{"compound": "SbSc4Te4", "space_group": "C2/m, #12", "system": "+1% strain applied along the [001] axis", "method": "DFT-r2SCAN", "computed band gap [eV]": 0.00}
{"compound": "BiC2Y2", "space_group": "I4/mmm, #139", "system": "constrained to the Y2BiO2 lattice", "method": "rMS-RPBEl", "computed band gap [eV]": 0.00}
{"compound": "F6GeK2Mn", "space_group": "R-3, #148", "method": "evGW0@r2SCAN", "computed band gap [eV]": 5.59}
{"compound": "h-ditungsten trinitride", "system": "pressurized to 6 GPa", "method": "r2SCAN+D3(BJ)", "computed band gap [eV]": 0.00}
{"compound": "H8N2S2Sn4", "space_group": "C2/c, #15", "system": "(001) biaxial strain, ε = -1%", "method": "DFT-HSE06", "computed band gap [eV]": 2.48}
{"compound": "PS2", "space_group": "C2/m", "system": "on the lattice of AsS2", "method": "GLLB-SC", "computed band gap [eV]": 1.52}
{"compound": "V2MoCrN4", "space_group": "P-6m2", "method": "r2SCAN+rVV10", "computed band gap [eV]": 0.00}
{"compound": "Nb2S7Ta2Te", "space_group": "Pm, #6", "system": "constrained to the Nb2Re2S7Te lattice", "method": "HSE06+D3(BJ)", "computed band gap [eV]": 0.00}
{"compound": "ScPt6Ga", "space_group": "P4/mmm", "method": "DFT-HSE06", "computed band gap [eV]": 0.00}
{"compound": "caesium hydride (CsH)", "space_group": "Fm-3m, #225", "system": "constrained to the RbH lattice", "method": "WC", "computed band gap [eV]": 1.81}
{"compound": "vanadium(IV) oxide (VO2)", "space_group": "I41/a, #88", "system": "constrained to the NbO2 lattice", "method": "r2SCAN+D3(BJ)", "computed band gap [eV]": 0.37, "expt.": "unstrained VO2 (phase not stated): band gap 0.61 eV (semiconducting phase, from analysis of transport data, electrical measurements)"}
{"compound": "Ga3K2", "space_group": "I4/mmm, #139", "method": "DFT-r2SCAN", "computed band gap [eV]": 0.54}